First-principles data

elementary step CHCHO* + O* → CHCO* + OH* on W(110)
functional: optB88-vdW//rev-vdW-DF2
remark: the same calculation in rev-vdW-DF2 missed its lab check
E_TS − E_IS, with the reactants adsorbed separately as the initial state: 2.15 eV

SiGe (F-43m) with Ga on 0.926% of the Si sites (2.2×10²⁰ cm⁻³), ordered alloy, periodic array of neutral dopants, at the undoped r2SCAN lattice, no spin-orbit coupling
functional: TASK on r2SCAN geometries
remark: not checked against measurements
distance of E_F below the VB edge: 0.148 eV
conduction band minimum relative to the Fermi level: 1.226 eV

the gas-phase protolysis CuCl + N2H4 → Cu(NH2NH) + HCl
functional: PW6B95-D3(BJ)//ωB97X-D3(BJ)
remark: the same calculation in ωB97M-V missed its lab check on transition metals' reaction enthalpies
heat of reaction ΔH at 298 K: 140.6 kJ/mol

aqueous-phase Si–Cl cleavage through HF attack on a SiH(SiH₃)₂–Cl cluster representing silicon after halogen etching, extra explicit waters: 3, etchant: 1 M, mechanism: associative
functional: ωB97M-V/C-PCM//B3LYP-D4
remark: this method missed its lab check
Gibbs free energy barrier at 25 °C (largest rise from the reactants or any preceding minimum): 36.8 kJ/mol
log10(k_Eyring/s⁻¹) per bond at 25 °C with 1 mol/L etchant: 6.3